Relaxed structures from a DFT study of gaseous W(CO)5(PMe3); name: pentacarbonyl(trimethylphosphine)tungsten

They can include metastable forms and fragments. An ion may have rearranged or come apart. Learned potentials proposed many of the starting structures.

The neutral form of W(CO)5(PMe3) (8 C, 9 H, 5 O, 1 P and 1 W atoms, singlet), relaxed in ωB97X-D3(BJ):
24
pbc="F F F"
W 1.588 -0.155 0.104
C 1.557 1.033 1.777
O 1.515 1.695 2.711
C 1.563 -1.355 -1.561
O 1.533 -2.026 -2.49
C 3.613 -0.288 0.201
O 4.757 -0.359 0.252
C 1.685 1.508 -1.089
O 1.692 2.441 -1.757
C 1.362 -1.815 1.292
O 1.202 -2.738 1.953
C -1.862 -1.108 0.926
P -0.868 0.067 -0.047
C -1.568 -0.11 -1.718
C -1.533 1.678 0.481
H -1.627 -2.134 0.607
H -2.94 -0.926 0.801
H -1.597 -1.013 1.989
H -1.104 0.633 -2.384
H -1.335 -1.111 -2.109
H -2.659 0.035 -1.717
H -1.272 1.853 1.535
H -2.626 1.721 0.365
H -1.072 2.474 -0.122

The cation of W(CO)5(PMe3) (8 C, 9 H, 5 O, 1 P and 1 W atoms, charge +1, doublet), relaxed in ωB97X-D3(BJ):
24
pbc="F F F"
W 1.586 -0.146 0.139
C 1.615 1.356 1.596
O 1.6 2.183 2.37
C 1.439 -1.647 -1.302
O 1.326 -2.475 -2.069
C 3.68 -0.327 0.072
O 4.807 -0.424 0.016
C 1.704 1.454 -1.193
O 1.734 2.342 -1.898
C 1.346 -1.725 1.492
O 1.184 -2.586 2.211
C -1.862 -1.274 0.715
P -0.915 0.082 -0.027
C -1.476 0.137 -1.751
C -1.6 1.584 0.719
H -1.569 -2.229 0.254
H -2.94 -1.118 0.563
H -1.659 -1.327 1.794
H -1.018 0.989 -2.273
H -1.195 -0.789 -2.272
H -2.57 0.246 -1.785
H -1.396 1.594 1.8
H -2.688 1.63 0.563
H -1.134 2.471 0.265

The anion of W(CO)5(PMe3) (8 C, 9 H, 5 O, 1 P and 1 W atoms, charge -1, doublet), relaxed in ωB97X-D3(BJ):
24
pbc="F F F"
W 1.013 0.18 -1.29
C 2.527 -0.313 -0.011
O 3.39 -0.596 0.729
C 1.239 2.15 -0.8
O 1.362 3.278 -0.518
C -0.582 0.666 -2.471
O -1.5 0.944 -3.139
C 0.704 -1.796 -1.702
O 0.521 -2.929 -1.934
C 2.291 0.358 -2.828
O 3.031 0.457 -3.713
C -0.417 -1.663 1.599
P -0.567 -0.084 0.691
C -2.364 -0.014 0.355
C -0.386 1.137 2.041
H -0.614 -2.489 0.899
H -1.107 -1.728 2.456
H 0.622 -1.764 1.948
H -2.597 0.959 -0.103
H -2.609 -0.793 -0.381
H -2.972 -0.154 1.263
H 0.655 1.104 2.397
H -1.073 0.947 2.881
H -0.565 2.143 1.632
